Relaxed structures from a DFT study of Co(iPr-amd)2 adsorbed on Co/Si-terminated CoSi(100) precovered with 0.6 iPr-amd per nm²

They can include metastable forms and reference structures, such as a clean host or a free molecule. Learned potentials proposed many of the starting structures, and made any amorphous part.

A slab (C24Co65H51N6Si64, net moment 1.1 μB), relaxed in rev-vdW-DF2 with the first 64 atoms held:
210
Lattice="12.4992 0 0 0 12.4992 0 0 0 35" pbc="T T F"
Co 0 2.219 6
Co 6.25 2.219 6
Co 3.125 5.344 6
Co 9.374 5.344 6
Co 0 8.469 6
Co 6.25 8.469 6
Co 3.125 11.594 6
Co 9.374 11.594 6
Si 0.983 0 6.055
Si 7.232 0 6.055
Si 4.107 3.125 6.055
Si 10.357 3.125 6.055
Si 0.983 6.25 6.055
Si 7.232 6.25 6.055
Si 4.107 9.374 6.055
Si 10.357 9.374 6.055
Si 4.687 0.58 6.874
Si 10.937 0.58 6.874
Co 2.468 1.562 6.929
Co 8.718 1.562 6.929
Si 1.562 3.704 6.874
Si 7.812 3.704 6.874
Co 5.593 4.687 6.929
Co 11.842 4.687 6.929
Si 4.687 6.829 6.874
Si 10.937 6.829 6.874
Co 2.468 7.812 6.929
Co 8.718 7.812 6.929
Si 1.562 9.954 6.874
Si 7.812 9.954 6.874
Co 5.593 10.937 6.929
Co 11.842 10.937 6.929
Co 4.687 2.468 8.21
Co 10.937 2.468 8.21
Co 1.562 5.593 8.21
Co 7.812 5.593 8.21
Co 4.687 8.718 8.21
Co 10.937 8.718 8.21
Co 1.562 11.842 8.21
Co 7.812 11.842 8.21
Si 0.58 1.562 8.264
Si 6.829 1.562 8.264
Si 3.704 4.687 8.264
Si 9.954 4.687 8.264
Si 0.58 7.812 8.264
Si 6.829 7.812 8.264
Si 3.704 10.937 8.264
Si 9.954 10.937 8.264
Co 5.344 0 9.139
Co 11.594 0 9.139
Si 3.125 0.983 9.084
Si 9.374 0.983 9.084
Co 2.219 3.125 9.139
Co 8.469 3.125 9.139
Si 0 4.107 9.084
Si 6.25 4.107 9.084
Co 5.344 6.25 9.139
Co 11.594 6.25 9.139
Si 3.125 7.232 9.084
Si 9.374 7.232 9.084
Co 2.219 9.374 9.139
Co 8.469 9.374 9.139
Si 0 10.357 9.084
Si 6.25 10.357 9.084
Co 0.018 2.215 10.422
Co 6.267 2.22 10.424
Co 3.136 5.339 10.426
Co 9.384 5.337 10.426
Co 0.007 8.463 10.426
Co 6.262 8.468 10.427
Co 3.139 11.592 10.428
Co 9.386 11.603 10.43
Si 7.236 0.005 10.497
Si 4.115 3.121 10.491
Si 10.36 3.123 10.481
Si 0.982 6.248 10.49
Si 7.228 6.241 10.495
Si 4.109 9.377 10.493
Si 10.354 9.371 10.495
Si 0.987 12.497 10.493
Si 4.698 0.573 11.304
Si 10.955 0.567 11.299
Co 2.491 1.539 11.31
Co 8.727 1.567 11.347
Si 1.569 3.696 11.301
Si 7.826 3.688 11.328
Co 5.615 4.646 11.332
Co 11.86 4.657 11.306
Si 4.694 6.827 11.289
Si 10.937 6.817 11.3
Co 2.479 7.789 11.307
Co 8.725 7.786 11.31
Si 1.566 9.944 11.302
Si 7.819 9.949 11.307
Co 5.613 10.915 11.314
Co 11.859 10.903 11.31
Co 4.75 2.491 12.609
Co 10.994 2.481 12.59
Co 1.601 5.617 12.611
Co 7.825 5.588 12.606
Co 10.974 8.727 12.616
Co 4.733 8.753 12.613
Co 1.612 11.863 12.612
Co 7.859 11.868 12.62
Si 0.619 1.547 12.847
Si 6.86 1.561 12.846
Si 3.728 4.677 12.799
Si 9.955 4.65 12.79
Si 0.596 7.786 12.846
Si 3.735 10.922 12.844
Si 9.99 10.913 12.849
Si 6.862 7.796 12.859
Co 2.219 3.08 13.408
Co 5.332 6.217 13.362
Co 11.564 6.183 13.407
Co 2.209 9.32 13.407
Co 8.463 9.325 13.411
Co 11.603 12.442 13.4
Co 5.34 12.454 13.413
Si 9.49 0.913 13.461
Si 3.226 0.954 13.467
Si 0.1 4.065 13.466
Si 3.221 7.196 13.452
Si 9.442 7.172 13.464
Si 0.098 10.314 13.474
Si 6.349 10.325 13.476
Co 8.497 3.026 13.557
Si 6.355 4.043 13.62
H 4.192 3.936 15.216
H 10.471 3.051 15.267
N 6.215 3.905 15.443
N 8.465 3.372 15.463
C 9.8 3.246 16.117
C 7.384 3.749 16.127
C 4.877 3.965 16.084
H 10.2 5.382 16.071
H 4.86 6.136 16.173
H 4.759 1.808 16.281
H 9.532 1.117 16.452
C 10.347 4.529 16.752
C 4.56 5.28 16.801
C 4.529 2.702 16.879
H 11.433 4.412 16.9
C 9.909 1.997 16.997
H 3.471 5.352 16.956
H 3.447 2.699 17.086
H 10.969 1.813 17.235
C 7.416 4.112 17.591
H 9.904 4.779 17.724
H 7.557 5.202 17.685
H 5.05 2.618 17.844
H 5.048 5.382 17.78
H 9.356 2.069 17.945
H 8.227 3.615 18.124
H 6.479 3.86 18.089
H 11.058 6.599 19.245
H 0.103 2.819 19.43
H 0.061 5.728 19.648
H 10.677 4.184 19.834
H 11.09 2.125 20.046
C 11.606 6.094 20.055
H 8.824 5.711 20.15
C 12.141 2.324 20.3
H 0.143 1.365 20.445
C 10.788 4.934 20.636
H 2.205 1.436 20.79
H 11.84 6.831 20.835
C 9.376 5.357 21.034
C 12.236 3.193 21.526
H 8.825 4.511 21.473
H 3.025 2.811 21.56
C 2.577 1.825 21.748
N 11.514 4.301 21.736
H 9.39 6.173 21.766
H 3.371 1.147 22.095
H 0.233 0.221 22.191
H 10.603 7.692 22.347
N 0.543 3.031 22.579
C 1.474 1.934 22.812
C 0.763 0.6 23.076
H 11.731 8.734 23.234
C 10.774 8.197 23.305
Co 12.491 4.661 23.37
H 1.496 12.336 23.379
H 9.969 8.934 23.452
H 1.979 2.195 23.751
H 3.255 3.77 23.788
H 9.299 5.758 23.83
H 0.029 0.718 23.886
H 3.674 5.455 24.134
N 11.901 6.244 24.304
C 10.811 7.196 24.461
C 3.47 4.479 24.597
C 9.481 6.457 24.656
H 8.642 7.167 24.71
N 1.096 5.038 24.884
H 4.377 4.144 25.121
C 0.364 6.104 25.219
H 10.993 7.779 25.381
C 2.295 4.593 25.572
H 9.502 5.872 25.587
H 1.676 2.501 25.68
H 0.582 8.051 26.119
C 2.03 3.298 26.349
H 2.579 5.361 26.314
C 0.555 6.994 26.418
H 2.943 2.948 26.855
H 1.484 6.766 26.95
H 1.252 3.462 27.108
H 12.222 6.871 27.129
